[r2SCAN] AgAlTeSe [Cc, no. 9]: incompressibility = 52 GPa
[r²SCAN+U] CaMn2SnO6 [R3, no. 146]: incompressibility = 152 GPa